DFT results

•SiO_3 dangling-bond defect in the near-interface region of a nitrided SiO2/Si(110) stack, 6.1 Å from interface 1 on the amorphous SiO2 side, EF at the valence-band top of Si, relative to molecular H2; HSE06 (remark: one site in one model; a lower electronic state wasn't relaxed; a little of the charge lies in the stack's own bands; has a partly filled orbital; not checked against measurements); ΔEf (q = -1) from the H-terminated site: 4.01 eV